DFT results

| crystal | system | functional | vacuum-referenced LUMO level of the slab after the step and desorption of any gaseous product [eV] |
|---|---|---|---|
| α-cristobalite SiO2(101) slab with 4.9 single Si–OH groups per square nanometer of surface | reaction O-GaMe2* + Me2NNH2 → O-GaMe(NHNMe2)* + CH4 (co-reactant's ligand exchange; following O-H* + GaMe3 → O-GaMe2* + CH4; the grafted Ga is bonded to one O and one OH of the surface), 1.63 nm² supercell | HSE06-D3(BJ)//r²SCAN+rVV10 | -0.99 |
| β-Si3N4(0001) functionalized with 6.0 NH2 and 6.0 NH per square nanometer | reaction N-Zr(NEtMe)3* + N2H4 → N-Zr(NEtMe)2(NHNH2)* + HNEtMe (co-reactant's ligand exchange; following N-H* + Zr(NEtMe)4 → N-Zr(NEtMe)3* + HNEtMe; the grafted Zr is bonded to one NH and one NH2 of the surface), 1.50 nm² supercell | HSE06-D3(BJ)//r²SCAN+rVV10 | -1.06 |